Computed values

Compound; Space group; Case; Method; Shortest nitrogen-aluminum distance [Å]
Al; Fm-3m; Ti-N pair (Ti on Al's site and interstitial N), 108-site supercell, pair separation 1.92 Å, 3 common host neighbors, N coordinated by 3 Al; DFT-r2SCAN; 1.85